Computed values

Calculations on a surface Ti atom (bonded to 5 O, and to N of the adsorbate; 1.6 Å below the adsorbate-free surface's top heavy atom) beside intact adsorbed aniline on (001)-oriented anatase TiO2 after surface hydroxylation (4.7 × 10¹⁴ terminal OH groups/cm²) (coverage = 0.78/nm2) with r2SCAN on r2SCAN+rVV10 geometries (remark: the real surface's full reconstruction is left out) yield a Q_Bader of Ti (ground state) of 2.31 e.
Calculations on the band of the Zr-O stretch of O bonded to Hf and Zr (mixed with the antisymmetric Zr-O stretch of O bonded to Hf and three Zr; one mode per cell) at the reacting site after the step O-HfCl3* + H2O → O-HfCl2(OH)* + HCl (earlier: HfCl4 binds at O-H and loses Cl as HCl) on hydroxylated (-111) surface of monoclinic ZrO2 with 4.5 bridging OH groups per nm² (1.3 nm² surface cell) with rev-vdW-DF2 (remark: such values missed their lab check in r2SCAN+rVV10; the product may have lower forms; less sure, as it couples to atoms that were held) yield a harmonic frequency of 591 1/cm.